Simulation summary

[HSE06 at r2SCAN's lattice] sapphire (alumina), C_Al–Ca_Al center, charge 0, C1 symmetry, local vibrational mode: the 3rd highest of 3, mostly of atoms other than the defect's C (remark: its lab check passed, but had no case like this): harmonic frequency = 1105 cm^-1
[RPBE//r2SCAN+rVV10] clean (110) surface of tungsten, reaction aniline → C6H6N* + H* (by C-H scission), surface cell area 1.13 nm² (remark: not checked against measurements): energy change of reaction from isolated reactants to adsorbed products = -1.38 eV
[LAK on r2SCAN geometries] ZnO (P63mc) with La on 6.25% of the Zn sites (2.6×10²¹ cm⁻³), periodic array of neutral dopants, at the undoped r2SCAN lattice, no spin-orbit coupling (remark: not checked against measurements): Fermi energy referenced to the CBM (RBA, dopant-free host, same electron density) = 1.737 eV, N(EF) of the undoped host with rigid bands filled to the same electron concentration = 3.3e+21 per eV per cm³
[HSE06 on r2SCAN geometries] amorphous oxide of In and Zn in the atomic ratio 1:5, Zn atom (neighbours O at 2.01, 2.02, 2.04, 2.10 and 2.21 Å; nearest metal Zn at 2.89 Å; 2.58 Å from the defect) at interstitial H (charge 0; as H on metal; nearest metals Zn at 1.7 Å, Zn at 2.2 Å, Zn at 2.6 Å, In at 2.6 Å and Zn at 2.6 Å) (remark: a learned potential made the glass; this form is never the stable one in HSE06): s contribution to the local spin moment in the PAW sphere = -0.002 electrons, p-electron spin moment of the atom within its PAW sphere = -0.002 electrons, on-site d spin population (PAW sphere) = 0.000 electrons
[rev-vdW-DF2] reaction Mo((CH3)3CN)2* → Mo(CH3C(CH2)(CH3)N)((CH3)3CN)* + H* on Si-terminated hexagonal MoSi2(10-11) (remark: this method missed its lab check): forward activation barrier from the adsorbed reactant = 1.36 eV
[r2SCAN+rVV10] initially clean Ge(100)-p(2×2) with buckled dimers after adsorption of 6.3 N atoms per nm², 1.28 nm² supercell (remark: a rebuilt layer, which a real surface needn't reach; this method missed its lab check on level shifts): E_HOMO of the slab's top half (vs. vacuum level) = -4.84 eV, LUMO level of the upper half of the slab relative to vacuum = -4.25 eV
[r2SCAN] Pd2Al3 (space group P-3m1, trigonal), substitutional Cl (Cl_Pd) in the off-centre configuration: Ω_rel (supercell size: 180 sites) = 11.3 Å3, shortest defect–Al distance = 2.16 Å, Δr(Cl), displacement of the defect atom from the site centre = 0.73 Å, Bader charge on the Cl point-defect atom = -1.08 e
[detailed balance with unit sticking on optB88-vdW//rev-vdW-DF2] AlH3 adsorbate on RuAl(100), Al-terminated (remark: the same calculation in rev-vdW-DF2 missed its lab check on binding energies): lg(k_des/s⁻¹) at T = 200 °C = -7.4, lg(k_des/s⁻¹) at T = 300 °C = -3.2, lg(k_des/s⁻¹) at T = 400 °C = -0.3
[r2SCAN+rVV10//rev-vdW-DF2] an adlayer of CO on Sc/Si-terminated ScSi(010) (axes c < a < b), 1.16 nm² cell (remark: not checked against measurements; the surface itself rearranges; at best metastable in rev-vdW-DF2; the program warned about an electronic state; may be far too high, as forms that rebuild the surface were set aside): mean adsorption energy per adsorbate at 14.6 per nm² (negative values mean binding) = -0.90 eV
[r2SCAN + T-matrix and Boltzmann transport] β-silicon nitride, vacant Si lattice site, charge state -4, free-carrier scattering neglected, defect concentration 1 × 10²⁰ cm⁻³ (remark: this method missed its lab check on dopants that give free carriers; the defect's scattering is probably a little low; this method makes the pure crystal's conductivity far too high; a lower structure may have been missed; this charge state may not be the stable one): 300 K lattice thermal conductivity k⊥c = 68.4 W m⁻¹ K⁻¹, lattice thermal conductivity along the c axis at room temperature = 115 W m⁻¹ K⁻¹
[r2SCAN+rVV10 with HSE06 band edges] 3R-molybdenum disulfide (space group R3m, rhombohedral), Ni_Mo (remark: a charge may not be stable; this method missed its lab check): most positive stable charge = 1 e, lowest stable charge state = -2 e
[r2SCAN+rVV10] amorphous Si2N2O surface terminated with 1.7 NH2, 3.4 OH and 3.4 NH groups per nm², band of the antisymmetric N-H stretch of NH2 bonded to Si (2 modes per cell), 1.2 nm² surface cell (remark: such values missed their lab check in r2SCAN+rVV10; one small patch, and a learned potential made the glass): intensity-weighted average harmonic wavenumber = 3602 cm^-1, Morse-corrected vibrational frequency = 3445 cm^-1, ω_harm (D in place of H) = 2655 cm^-1
[DD-PBE0 on HSE06 geometries] bixbyite In2O3 (space group Ia-3), F on O's site next to interstitial F, charge +1, spin 1/2, about C1 symmetry, nucleus: In with 6 O at 2.09 to 2.22 Å, 2.09 Å from the atom with the most spin: e²Qq/h of ¹¹⁵In = 197 MHz, spin-up minus spin-down electron count in the atom's Voronoi cell = -0.008 electrons
[r2SCAN] CoSi2 (space group Fm-3m), fluorite-type structure, in tension along [221], other stresses relaxed: ε_trans (⊥ load, ⊥ [1-10]) at ε_axial = +1% = -0.5 %, ε_trans (⊥ load, ⊥ [1-10]) at ε_axial = +2.5% = -1.1 %, ε_trans (⊥ load, ⊥ [1-10]) at ε_axial = +5% = -2.1 %, ε_trans (⊥ load, ⊥ [1-10]) at ε_axial = +7.5% = -3.2 %, ε_trans (⊥ load, ⊥ [1-10]) at ε_axial = +8.8% = -3.5 %, ε_trans (⊥ load, ⊥ [1-10]) at ε_axial = +10% = -3.9 %
[r2SCAN] fcc iridium (space group Fm-3m, cubic), Co_Ir–V_Ir center, in the lowest-energy configuration along its migration path: local moment of the impurity atom = 2.0 Bohr magnetons, defect-induced change in total magnetic moment = 2.4 Bohr magnetons
[LAK on r2SCAN geometries] a-InGaZnO (In:Ga:Zn = 1:1:4), Ga atom (bonded to 4 O; 2.48 Å from the defect) at interstitial H (charge +1; as a hydroxyl; nearest metals Zn at 2.3 Å, Ga at 2.5 Å, Zn at 2.5 Å, In at 2.6 Å and Zn at 2.9 Å) (remark: such values missed their lab check; a learned potential made the glass; includes a lasting rearrangement of the glass): ⁷¹Ga NMR quadrupolar coupling parameter C_Q = 8.2 MHz
[PBEsol] rutile GeO2 (space group P42/mnm), Al migration by the interstitial mechanism, path: the lowest for long-range travel along one line, charge +3 (remark: not checked against measurements): diffusion barrier = 0.52 eV, ΔVm (> 0 if the migration barrier rises under compression) = 1.8 Å3, strain derivative of the migration barrier for biaxial strain in the (001) plane (tensile positive) = -34 meV/%, strain derivative of the migration barrier for uniaxial stress along [100] (tensile strain positive) = -8 meV/%
[rev-vdW-DF2//r2SCAN+rVV10] a-MoO3 surface (4.1 OH nm⁻²) representing the native oxide of molybdenum, reaction Ru(dmpd)2 → Ru(dmpd)* + dmpd* (Ru(dmpd)2 = bis(2,4-dimethylpentadienyl)ruthenium), surface cell area 1.46 nm² (remark: r2SCAN+rVV10 missed its lab check on barriers; a structure isn't fully relaxed; from a constrained structure, not a true saddle; includes a surface proton's move; its electronic state is in doubt; one patch of a glass that a learned potential made): activation energy Ea referenced to the adsorbed state = 2.33 eV
[LAK on r2SCAN geometries] amorphous oxide of In and Ga in the atomic ratio 1:1, Ga atom (bonded to 5 O; 3.75 Å from the defect) at an O vacancy holding one H (charge +1; as H on metal; the missing O was bonded to 2 In and 2 Ga; nearest metals In at 2.2 Å, Ga at 2.4 Å, Ga at 2.4 Å, In at 2.8 Å and Ga at 3.4 Å) (remark: such values missed their lab check; a learned potential made the glass): ⁷¹Ga NMR quadrupolar coupling parameter C_Q = 12.9 MHz
[RPBE on rescaled r2SCAN geometries] NiSi (nickel monosilicide) (space group Pnma, orthorhombic), isolated [100] nanowire with a diameter of 1.5 nm, made, periodic Ni38Si38 cell of 76 atoms, current parallel to the wire, at 300 K (remark: not checked against measurements; the k-mesh may miscount a channel): ballistic conductance Gb = 7.58 G₀, G_ballistic/A = 0.322 ×10¹⁵ S/m², area-normalized ballistic conductance relative to bulk = 0.505, relative conductivity σ/σ_bulk (constant-τ approximation, same τ for both) = 0.344
[HSE06 ΔSCF on r2SCAN+rVV10 geometries] pristine (110) facet of rutile-type TiO2, surface O atom (bonded to 2 Ti; level with the surface's top heavy atom; one of 6 alike): O 1s binding energy (referenced to the vacuum level, calibrated to one measured line) = 535.37 eV, O 1s core-level shift with respect to the substrate line = -0.77 eV
[PBE0-D3(BJ)//ωB97X-D3(BJ)] the gas-phase dissociative ionization e⁻ + RhCl2(OH) → RhCl(OH)⁺ + Cl + 2 e⁻ (remark: not checked against measurements; a ground state's spin is unsure): thermochemical threshold at 0 K = 11.99 eV
[ωB97M-V//ωB97X-D3(BJ)] the gas-phase dissociation SiCl2(NMe2)2⁻ → SiCl2(NMe2) + NMe2⁻ (remark: not checked against measurements; the ion is at best metastable; a dipole-bound anion wouldn't show in this basis): dissociation energy D_0 = 3.52 eV
[r2SCAN+rVV10] monoclinic (P21/c) ZrO2 with La on 12.5% of the cation sites and Nb on 12.5% of the cation sites, stress-free, one quasi-random Zr24La4Nb4O64 cell (remark: not checked against measurements; the polar phase is strongly distorted): energy relative to the polar o-phase (Pca2_1) = 17.7 meV per formula unit
[DD-PBE0] Cl_O defect in a-In-Ga-Zn-O with a cation ratio of In:Ga:Zn = 3:1:1, at an O site with original bond lengths of 1.85 and 1.95 Å (Ga–O) and 2.16 Å (In–O) (remark: a learned potential made the glass; not checked against measurements; one site in one model): incorporation energy of ½Cl2 into the O vacancy (initial charge 0, final charge +1, Fermi energy at the CBM, negative if exothermic) = -2.54 eV, incorporation energy of ½Cl2 into the O vacancy (initial charge +2, final charge +1, Fermi energy at the CBM, negative if exothermic) = -0.79 eV
[r2SCAN] HfZrO4 (space group Pc), Mg on Hf's site next to interstitial H, polar orthorhombic phase, Hf and Zr in alternate (001) planes, charge -1: Zr Bader charge (one atom, 3.1 Å from the defect center) = 2.65 e, O Bader charge (one atom, 3.1 Å from the defect center) = -1.35 e, Hf Bader charge (one atom, 3.1 Å from the defect center) = 2.63 e, Zr Bader charge (one atom, 3.2 Å from the defect center) = 2.65 e, Hf Bader charge (one atom, 3.2 Å from the defect center) = 2.65 e, O Bader charge (one atom, 3.3 Å from the defect center) = -1.35 e
[ωB97M-V//ωB97X-D3(BJ)] the gas-phase dissociation PdCpF⁻ → PdF + Cp⁻ (remark: not checked against measurements): dissociation energy D_0 = 2.42 eV
[r2SCAN+rVV10] clean Si(001)-2×1, with one P atom just under the site, reaction PH3(g) → PH2* + H* (dissociative adsorption) at the two atoms of one dimer (bare Si and bare Si), 2.36 nm² cell: zero-point vibrational energy (ZPVE) correction to the TS energy, relative to the separated reactants = 0.01 eV, difference in zero-point energy between the product and the separated reactants (product minus reactants) = 0.06 eV
[a mean-field microkinetic model on optB88-vdW//rev-vdW-DF2 (worse than guessing on published processes)] Ru(acac)3–O2–CH3OH thermal ALD process for Ru on Ru(0001), doses: 10 Pa for 2 s then 100 Pa for 10 s then 100 Pa for 10 s, with 5 s purges, acac: acetylacetonate (remark: this model missed its lab check; the model has no sink for the precursor's carbon, so any that stays limits growth; no growth of Ru, with solid RuO2 favoured; that may be false, as this functional puts deposition too far uphill): net per-cycle Ru growth at 100 °C = 0.00 atoms/nm²
[r2SCAN+rVV10 on rescaled rev-vdW-DF2 geometries] Zn in place of one Co atom 0.9 Å below the Co/Si-terminated CoSi(100) surface, Zn relaxes off the site (remark: the same calculation in rev-vdW-DF2 missed its lab check on pure metals; the slab may have a lower magnetic state; the clean slab may be magnetic): Zn-on-Co substitutional formation energy E_form with chemical potentials from the elemental solids (Co ferromagnetic) = 0.81 eV
[HSE06 on r2SCAN+rVV10 geometries] a vacancy of Ga paired with O in place of N at the 180° domain wall on (10-10) in wurtzite GaN, the zigzag inversion boundary IDB*, charge -2, defect at (0.333, 0.667, 0) and (-0.333, 0.333, 0) of the non-polar parent's cell, one defect per 99 Å² of wall, wall moving held flat (remark: not checked against measurements): intrinsic domain-wall motion barrier (no defect) for the same wall area = 3.425 eV
[ωB97M(2) with measured sublimation enthalpies and rev-vdW-DF2's formation energy of the solid] reaction RhH(PF3)4(g) + 2 SiH3Cl(g) → RhSi(s) + 4 PF3(g) + SiCl2(g) + 7/2 H2(g) (remark: the same calculation in ωB97M-V missed its lab check): enthalpy change of the reaction at 298 K = 1.79 eV